Si0.81B0.19O1.712N0.129 glass was studied in r²SCAN+rVV10 (remark: a learned potential made the glass), where its density equals 2.183 g/cm³, its elastic modulus equals 59.939 GPa, its average cation coordination equals 3.783, its average bond length equals 1.594 Å and its energy of formation equals -2.713 eV atom⁻¹.